RPBE gives a (10-12)-oriented surface of ThRhP (P63/mmc, #194) a DFT (RPBE) adsorption energy for C* of 2.52 eV. RPBE predicts that a (100)-oriented surface of Mg2RhAu (P4/mmm, #123) (remark: relaxed again to a volume 11% larger than its try's) has a DFT (RPBE) adsorption energy for C* of 1.62 eV, a CH3 adsorption energy (RPBE) of 0.87 eV and a ΔE_C* − ΔE_CH3* from RPBE of 0.75 eV.